Computed values

RhFe2Zr3 (space group P4/mmm), point defect V_{Rh}⁰, relative to the pure elements, supercell of 24 atoms
functional: HSE06
remark: doubtful: it includes the strain energy of another functional's geometry
formation enthalpy: 2.73 eV

LiBa3Ru2O9 (space group P-3m1), neutral O vacancy (next to 2 Ru), 30-atom cell, from the pure elements
functional: LDA
remark: doubtful: it includes the strain energy of another functional's geometry
formation enthalpy: 3.65 eV

Al3GaIn2Sb6 (space group P-4m2), point defect F_{i}⁰, relative to the pure elements, supercell of 24 atoms
functional: MS-PBEl
remark: doubtful: it includes the strain energy of another functional's geometry
formation enthalpy: -2.40 eV

Mo3W2Ta (space group P4/mmm), point defect W_{Ta}⁰, relative to the pure elements, supercell of 24 atoms
functional: r2SCAN
formation enthalpy: 0.51 eV

Zn5Mg2STe6 (space group R3m), point defect V_{Te}⁰ (site 6 of 6), relative to the pure elements, supercell of 42 atoms
functional: LDA
remark: doubtful: it includes the strain energy of another functional's geometry
formation enthalpy: 3.25 eV

IrRh4Al5 (space group P4/mmm), neutral Al-on-Ir antisite, 40-atom cell, from the pure elements
functional: MACE-MPA-0 (machine-learned potential)
formation enthalpy: 2.33 eV

ZrMnPt2 (space group I4/mmm), neutral Pt-on-Zr antisite, 32-atom cell, from the pure elements
functional: PBEsol
formation enthalpy: 1.54 eV

Ti5TaAl2C4 (space group P-3m1), neutral C vacancy (next to 6 Ti), 48-atom cell, from the pure elements
functional: GAM
remark: doubtful: it includes the strain energy of another functional's geometry
formation enthalpy: 1.05 eV